PbCu6O2(SeO3)2Cl5 (C2/m) by r²SCAN+U -> theoretical density 4.54 g/cm^3, ΔE vs. competing phases -1 meV per atom [expt.: density 4.606 g/cm³ (allochalcoselite, monoclinic, calculated from X-ray cell)]
KBe4P3 (P4/mmm) by HSE06 -> formation energy from the elements -0.5 eV atom⁻¹
Pm2S3 (R-3c) by HSE06 (remark: 4f levels left out) -> calculated smallest direct gap 3.52 eV, calculated band gap including spin-orbit coupling 3.32 eV
Na3Ag3Ga8 (Immm), (100) surface plane by r2SCAN -> surface energy σ 0.8 J/m2